Computed values

compound; space group; case; theory; remark; result
Σ3 (112) symmetric tilt grain boundary about the [1-10] axis in CsCl-type NiAl, with Ta substituting for Ni; -; 2.49 solute atoms per nm²; r2SCAN + Landauer transport; "this method missed its lab check on pure metals' clean boundaries; may not be converged"; "specific resistance added to the clean boundary's 0.439 fΩ m²; specific resistance 0.730 fΩ m²; mean electron reflection probability 43.3 %; Landauer conductance per area 0.5937 ×10¹⁵ S/m²"
clean Mo(110) surface; -; "reaction MoCl5 → MoCl4* + Cl* at a full inhibitor layer of imidazole (bound by imidazole → C3H3N2* + ½ H2; 5.9 per nm²), less one molecule per cell,, 1.54 nm² cell, gas at 10 Pa"; transition-state theory on r2SCAN+rVV10; "not checked against measurements; each molecule is taken to wait as the bound ion; the adsorbed precursor is ionized, so this holds only at about one per cell; with estimated vibrations"; log10 of the forward rate per site in s⁻¹, ignoring the reverse reaction (400 °C) 4.1
gas-phase dissociative electron attachment e⁻ + VO(OiPr) → VO + OiPr⁻; -; -; ωB97M-V//ωB97X-D3(BJ); not checked against measurements; thermochemical threshold energy at 0 K 2.36 eV
thermal ALD of Rh on Rh(211) from Rh(C2H4)2(acac), then H2O; -; doses: 10 Pa for 2 s then 100 Pa for 10 s, with 5 s purges, acac: acetylacetonate; a mean-field microkinetic model on rev-vdW-DF2 (worse than guessing on published processes); "this model missed its lab check; every site acts as a step edge in the model; the model has no sink for the precursor's carbon, so any that stays limits growth; saturation is unsure, as dense layers rebuild the surface; self-limited growth"; "net Rh growth per cycle (200 °C) 1.6 atoms/nm²; net Rh growth per cycle (300 °C) 2.4 atoms/nm²; net Rh growth per cycle (400 °C) 2.7 atoms/nm²"
reaction Ru(CH2CHCHCH2)(PhEt)(g) + 2 (CH3)3CNH2(g) → Ru(s) + 9 C2H4(g) + 2 HCN(g); -; PhEt: ethylbenzene; CCSD(T) with measured sublimation enthalpies; -; reaction enthalpy at 298 K 8.04 eV
non-crystalline In2O3; -; "In atom (bonded to 5 O and 1 H; to 5 O without the defect; 2.00 Å from the defect) at interstitial H (charge -1; as H on metal; nearest metals In at 1.7 Å, In at 2.0 Å, In at 3.0 Å, In at 3.1 Å and In at 3.1 Å)"; HSE06 on r2SCAN geometries; "such values missed their lab check, which had only other elements; a learned potential made the glass; usually not the lowest form at this charge; includes a lasting rearrangement of the glass"; quadrupole coupling C_Q of ¹¹⁵In 207 MHz
non-crystalline SiO2 with 4.1 surface OH groups per square nanometer; -; "tricarbonyl(trimethylenemethane)ruthenium adsorbed on a full inhibitor layer of butyl(dimethylamino)dimethylsilane (bound by SiMe2(nBu)(NMe2) + H* → SiC6H15* + C2H7N; 2.1 per nm²), less one molecule per cell,, 1.45 nm² cell"; r2SCAN+rVV10; "one patch of a glass that a learned potential made; the slab has a lower form"; "shortest distance from the molecule's C to the surface's H 2.35 Å; height of the precursor's Ru above the undisturbed layer's top heavy atom -1.8 Å; net Bader charge of the adsorbed molecule 0.02 e"
CH2C* → CHC* + H* on Cu(111); -; -; harmonic transition-state theory on optB88-vdW//rev-vdW-DF2; the same calculation in rev-vdW-DF2 missed its lab check on barriers; "log10 of the forward rate constant in s⁻¹ (200 °C) 0.8; log10 of the forward rate constant in s⁻¹ (300 °C) 2.9; log10 of the forward rate constant in s⁻¹ (400 °C) 4.4; log10 of the backward rate constant in s⁻¹ (300 °C, per site at unit coverages) 6.0"
w-CoO(0001) with a bridging OH density of 5.7 × 10¹⁴ cm⁻² (Co native oxide model); -; "reaction C6H6N* + H2O → aniline + OH* at a full inhibitor layer of aniline (bound by aniline + OH* → C6H6N* + H2O; 3.6 per nm²), 1.40 nm² cell"; r2SCAN+rVV10; -; "Bader charge of the reacting N atom at the transition state -1.26 e; Bader charge of the reacting O atom at the transition state -1.25 e; Bader charge of the reacting H atom at the transition state 0.55 e"
bare (100) face of TiN; -; "MoCl5 adsorbed on a full inhibitor layer of 1,2,4-triazole (bound by triazole → C2H2N3* + ½ H2; 5.6 per nm²), 1.78 nm² cell"; transition-state theory on rev-vdW-DF2//r2SCAN+rVV10; "not checked against measurements; its electronic state is in doubt; with estimated vibrations"; "Arrhenius activation energy of molecular desorption (400 °C) 1.15 eV; log10 of the rate constant of molecular desorption in s⁻¹ (250 °C) 8.2; log10 of the rate constant of molecular desorption in s⁻¹ (400 °C) 10.7; log10 of the rate constant of molecular desorption in s⁻¹ (550 °C) 12.2"
three-coordinated Si dangling-bond site (all three neighbours Si) near the interface of Al-doped HfO2/SiO2 on a Si(001) substrate; -; 0.7 Å into the Si from interface 1, the upper (001) face of Si against SiO2; TASK; "one site in one model; one charge is only metastable; the same calculation in HSE06 failed its lab check"; transition level above valence band of Si (+1/0) -0.29 eV
reaction SiH3(a) → SiH2(a) + H(a) on IrSi(011), Si termination, b < a < c axis convention; -; -; rev-vdW-DF2; not checked against measurements; reaction energy (each species adsorbed separately) -0.28 eV
(0001)-oriented β-Si3N4 with 6.0 NH2 and 6.0 NH surface species per nm²; -; "band of the rock of CH3 bonded to C (mixed with the C-C stretch of CH2 bonded to C and Si; skeletal bend at Si bonded to C, two Cl and N; the higher in wavenumber of 2 such; one mode per cell) at the reacting site after the step N-H* + Si(nPr)Cl3 → N-Si(nPr)Cl2* + HCl, 1.5 nm² cell"; rev-vdW-DF2; "not checked against measurements; the product may have lower forms"; infrared intensity (per cell, field normal to the surface) 0.0 km/mol
gas-phase reaction Al(OiPr)3 + NH3 → Al(NH2)(OiPr)2 + iPrOH; -; -; transition-state theory on ωB97M-V//PBE0-D3(BJ); "not checked against measurements; the saddle lies below the separated products; the reactants first form a complex; the barrier from the reactants' complex may be much higher"; "log10 of the rate per molecule in s⁻¹ under 100 Pa of the co-reactant (200 °C) 4.8; log10 of the rate per molecule in s⁻¹ under 100 Pa of the co-reactant (300 °C) 5.1; log10 of the rate per molecule in s⁻¹ under 100 Pa of the co-reactant (400 °C) 4.8"
the gas-phase reaction HCl + cyclo[CH2SiH2CH2SiH2] → CH3SiH2CH2SiH2Cl; -; "second reactant: a molecular model of a carbosilane ring of two Si; surface modeled: a low-k organosilicate"; transition-state theory with Eckart tunneling on r2SCAN-D4//ωB97X-D3(BJ); not checked against measurements; "log10 of the rate constant in cm³ molecule⁻¹ s⁻¹ (100 °C, high-pressure limit) -26.3; log10 of the rate constant in cm³ molecule⁻¹ s⁻¹ (200 °C, high-pressure limit) -23.4; log10 of the rate constant in cm³ molecule⁻¹ s⁻¹ (300 °C, high-pressure limit) -21.5; log10 of the rate constant in cm³ molecule⁻¹ s⁻¹ (400 °C, high-pressure limit) -20.1"
wet chemical oxidation of the Ga-As bond in GaAs (cluster model Ga(OH)2(H2O)-AsH2) by aqueous H2O2; -; 2 further explicit waters, etchant at 1 mol/L, multistep oxidation; B3LYP-D4/C-PCM; "this method missed its lab check; B3LYP-D4 and ωB97M-V disagree, so the saddle may be misplaced; the metal has fewer neighbors than in many solids, so may react far more easily than its film; the metal may hold too few waters; ωB97M-V's barriers on metals are below measured ones"; Gibbs energy rise at 25 °C (between the two points that set ωB97M-V's barrier) 64.5 kJ/mol
amorphous InGaZnO4 quenched at 270 K/ps; -; "O atom (of a hydroxyl; neighbours Zn at 2.08 Å (which has 4 O), In at 2.22 Å (6 O), In at 2.25 Å (6 O); H at 0.971 Å; 0.97 Å from the defect) at interstitial H (charge +1; as a hydroxyl; nearest metals In at 2.7 Å, Zn at 2.8 Å, In at 2.8 Å, In at 3.1 Å and In at 3.1 Å)"; LAK with a full core hole on r2SCAN geometries; "such values missed their lab check; a learned potential made the glass; includes a lasting rearrangement of the glass"; "shift of the onset of the O K-edge absorption (relative to the same atom without the defect) 2.31 eV; shift of the centroid of the O K-edge absorption (relative to the same atom without the defect) 1.23 eV"
ZrB2; P6/mmm; neutral Zr vacancy; PBEsol on r2SCAN geometries; "not checked against measurements; may not be converged with the cell's size"; formation energy (against bulk Zr) 5.71 eV
gaseous Sn(NMe2)4; -; name: tetrakis(dimethylamido)tin (TDMASn); ωB97M-V//ωB97X-D3(BJ); -; change in the cation's energy on relaxing from the neutral's geometry -0.57 eV
a-In–Ga–Zn–O with cation ratio In:Ga:Zn = 2:3:1; -; "Zn atom (bonded to 4 O; to 5 O without the defect; 3.38 Å from the defect) at an O vacancy (charge 0; the missing O was bonded to 2 In and 1 Ga; nearest metals In at 2.2 Å, In at 2.3 Å, Ga at 2.9 Å, In at 3.0 Å and Zn at 3.4 Å)"; LAK on r2SCAN geometries; "such values missed their lab check; a learned potential made the glass; it may ionize in a larger cell"; quadrupole coupling C_Q of ⁶⁷Zn -21.7 MHz
Al(C2H5)2I on the Al/Sc-terminated (111) surface of Al3Sc; -; -; detailed balance with unit sticking on optB88-vdW//rev-vdW-DF2; "the same calculation in rev-vdW-DF2 missed its lab check on binding energies; an adsorbate has partly split; some starts fell apart, so it may be short-lived"; "log10 of the desorption rate constant in s⁻¹ (200 °C) -3.1; log10 of the desorption rate constant in s⁻¹ (300 °C) 0.6; log10 of the desorption rate constant in s⁻¹ (400 °C) 3.1"
gaseous InEt3; -; name: triethylindium; ωB97M-V//ωB97X-D3(BJ); -; change in the cation's energy on relaxing from the neutral's geometry -0.99 eV
RuAl; Pm-3m, #221; Ta on the Al site; LAK + defect scattering theory; not checked against measurements; residual resistivity in the dilute limit 3.83 μΩ cm per at.%
P21/c HfO2 with 6.25% of the cations replaced by Sc and 3.12% by W; -; stress-free, one quasi-random Hf29Sc2WO64 cell; LDA; -; "mean static permittivity (at fixed strain) 18.0; lowest principal static permittivity (at fixed strain) 14.5; middle principal static permittivity (at fixed strain) 18.7; highest principal static permittivity (at fixed strain) 20.8"
alpha-Al2O3; R-3c; Ge on Al's site next to a vacancy of Al, charge +1, spin 3/2, about C3 symmetry, nucleus: Ge with 6 O at 1.86 to 1.94 Å, part of the defect, 3.82 Å from the atom with the most spin; PBEsol on HSE06 geometries; "a state with opposed spins is lower; the ground state is unsure; the isotropic part lacks core polarization"; "isotropic ⁷³Ge hyperfine coupling a 1.00 MHz; axial ⁷³Ge hyperfine coupling b (A∥ = a + 2b) -0.03 MHz"
solid V(acac)2O; -; molecular crystal, space group P-1, 2 formula units per primitive cell; rev-vdW-DF2; "this method missed its lab check on differences between like compounds; this functional's sublimation energies depend on the pseudopotentials"; "static sublimation energy (no vibrations) 141.8 kJ/mol; sublimation enthalpy at 298 K 136.6 kJ/mol; energy to separate the crystal into unrelaxed molecules 150.3 kJ/mol; energy change of a free molecule on relaxing from its shape in the crystal -8.5 kJ/mol"
free-standing (111) slab of polar orthorhombic (Pca21) HfO2 with 5 cation layers; -; polar axis c, with 1 × (O²⁻ added on the positive face and O²⁻ taken off on the negative face) per 45 Å² cell; r2SCAN on r2SCAN+rVV10 geometries; not checked against measurements; "energy of the crystal that it was cut from relative to the bulk monoclinic (P21/c) phase 61.7 meV per cation; vacuum level at the polarization's positive face minus that at its negative face 0.85 eV"
rutile GeO2; P4_2/mnm, #136; migration of the P interstitial, path: the lowest for long-range travel, charge +3; r2SCAN; not checked against measurements; "migration barrier 2.95 eV; migration volume (positive if pressure raises the barrier) -0.6 Å³; slope of the migration barrier with tensile biaxial strain in the (001) plane 55 meV/%; slope of the migration barrier with tensile strain under uniaxial stress along [100] (minimum over orientations) -37 meV/%; slope of the migration barrier with tensile strain under uniaxial stress along [100] (maximum over orientations) 67 meV/%"
a shorted capacitor of tetragonal (P42/nmc) Hf0.5Zr0.5O2 (100) between Si-ended CoSi2(001) electrodes; -; 8 cation planes thick, ordered alloy, clamped to the polar phase's lattice, pseudocubic indices, fourfold axis in the plane along the polar phase's long axis, fluorite-type CoSi2 strained to fit the film, abrupt single-domain model; RPBE on r2SCAN+rVV10 geometries; "not checked against measurements; the electrode is strained by up to 5.1%; the film didn't stay uniform, so its phase and any polarization are only the starting ones"; energy relative to the same capacitor with a polar film 35 meV per formula unit
α-AlF3(01-12) at its sixfold-coordinated site; -; ligand transfer F* + Hacac → acac* + HF, which hands acac to a top Al atom (originally bonded to 6 F), 1.92 nm² cell; r2SCAN+rVV10; -; "Bader charge of the reacting Al atom at the transition state 2.67 e; Bader charge of the reacting F atom at the transition state -0.79 e; Bader charge of the reacting H atom at the transition state 0.72 e"
ThCr2Si2-type SrRh2As2; -; r2SCAN structure; HSE06; -; "ballistic conductance per area (across the (001) plane) 0.469 ×10¹⁵ S/m²; ballistic conductance per area (across the (100) plane) 0.419 ×10¹⁵ S/m²; ballistic conductance per area (across the (110) plane) 0.425 ×10¹⁵ S/m²; ballistic conductance per area (across the (101) plane) 0.436 ×10¹⁵ S/m²; ballistic conductance per area (across the (111) plane) 0.436 ×10¹⁵ S/m²"
amorphous In-Zn oxide (In:Zn = 1:3); -; "O atom (neighbours Zn at 2.05 Å (which has 4 O), Zn at 2.05 Å (4 O), Zn at 2.13 Å (3 O), In at 2.16 Å (5 O); 1.91 Å from the defect) at an O vacancy (charge 0; the missing O was bonded to 1 In and 3 Zn; nearest metals Zn at 1.4 Å, Zn at 1.8 Å, In at 2.0 Å, Zn at 2.5 Å and Zn at 3.1 Å), 1 eV broadening, energy scale calibrated to ZnO's measured peak"; r2SCAN with half a core hole; "not checked against measurements; a learned potential made the glass; the structure isn't a minimum in HSE06"; "peak cross-section of the O K-edge absorption (1st of 3 peaks) 1.29 Mb; peak cross-section of the O K-edge absorption (2nd of 3 peaks) 0.82 Mb; peak cross-section of the O K-edge absorption (3rd of 3 peaks) 0.52 Mb"